When Fe2Pd5Pt [I4/mmm] is calculated with EAM (force field), the shear modulus (Hill average) is 64.38 GPa, the Young's modulus (Hill average) is 174.1 GPa, the highest zone-centre vibration of the computed cell is 243.2 cm⁻¹, the energy of mixing from FePd3 and FePt3 in the Pm-3m structure is 25.81 meV/atom, the Poisson's ratio (Hill average) is 0.352 and the longitudinal speed of sound in a polycrystal is 4.751 km/s. When CoPt5 [P4/mmm] is calculated with SevenNet-0 (machine-learned potential), the shear modulus (Hill average) is 56.93 GPa, the Young's modulus (Hill average) is 156.8 GPa, the elastic constant C11 is 365.4 GPa, the elastic constant C12 is 108.7 GPa, the elastic constant C13 is 184.2 GPa and the elastic constant C33 is 236.4 GPa. When Fe3Ga2 [R-3m] is calculated with PET-OMat-S (machine-learned potential), the shear modulus (Hill average) is 44.19 GPa, the Young's modulus (Hill average) is 117.6 GPa, the elastic constant C11 is 225.9 GPa, the elastic constant C12 is 80.54 GPa, the elastic constant C13 is 55.07 GPa and the elastic constant C33 is 212.4 GPa. We ran PET-OMat-S (machine-learned potential) on Cd3STe3Zn [R3m] and found that its shear modulus (Hill average) is 15.34 GPa, its Young's modulus (Hill average) is 40.77 GPa, its highest zone-centre vibration of the computed cell is 233.1 cm⁻¹, its energy of mixing from Cd4STe3 and Zn4STe3 in the P-43m structure is 6.091 meV/atom, its Poisson's ratio (Hill average) is 0.329 and its longitudinal speed of sound in a polycrystal is 3.361 km/s. When MgCd2Zn5O8 [Pm] is calculated with SevenNet-l3i5 (machine-learned potential), the shear modulus (Hill average) is 32.05 GPa, the Young's modulus (Hill average) is 88.21 GPa, the highest zone-centre vibration of the computed cell is 548.6 cm⁻¹, the energy of mixing from Mg3Zn5O8 and Cd3Zn5O8 in the Pm structure is -6.262 meV/atom, the Poisson's ratio (Hill average) is 0.376 and the longitudinal speed of sound in a polycrystal is 5.447 km/s. We ran DFT-PBEsol on Cs2In3 [I4/mmm] and found that its shear modulus (Hill average) is 10.98 GPa, its Young's modulus (Hill average) is 27.51 GPa, its elastic constant C11 is 47.76 GPa, its elastic constant C12 is 9.48 GPa, its elastic constant C13 is 6.63 GPa and its elastic constant C33 is 30.62 GPa. We ran MACE-MPA-0 (machine-learned potential) on Co5MoTi6 [Immm] and found that its shear modulus (Hill average) is 58.12 GPa, its Young's modulus (Hill average) is 157.0 GPa, its Poisson's ratio (Hill average) is 0.350, its longitudinal speed of sound in a polycrystal is 6.055 km/s, its transverse speed of sound in a polycrystal is 2.905 km/s and its elastic Debye temperature is 407.2 K. We ran DFT-PBEsol on AsCs2Ga2OP [Cm] and found that its shear modulus (Hill average) is 21.36 GPa, its Young's modulus (Hill average) is 52.38 GPa, its highest zone-centre vibration of the computed cell is 618.5 cm⁻¹, its energy of mixing from Cs2Ga2As2O and Cs2Ga2P2O in the C2/m structure is 3.235 meV/atom, its Poisson's ratio (Hill average) is 0.226 and its longitudinal speed of sound in a polycrystal is 3.482 km/s.